First-principles data

compound  symmetry  theory  energy released on N2 uptake [eV per molecule]  N2 mass uptake (step 1) [%]
YPdGe  Pnma  r2SCAN  3.60  1.3